DFT results

DFT (r2SCAN) gives interstitial-type O defect near the interface of an orthorhombic HfO₂(100) layer on non-crystalline SiO₂ (amorphous SiO₂ layer, 6.2 Å away from interface 2, bonded to 2 silicon atom(s) when the charge is 0 and 2 when it is -2) (remark: one site in one model; its depth differs with its charge; the same calculation in HSE06 missed its lab check) a (0/-2) charge transition level above the VBM of orthorhombic HfO₂ of 1.98 eV.